1. CsPO2H2 [Pnma]: rSCAN (remark: doubtful: it includes the strain energy of another functional's geometry) energy of formation -1.46 eV per atom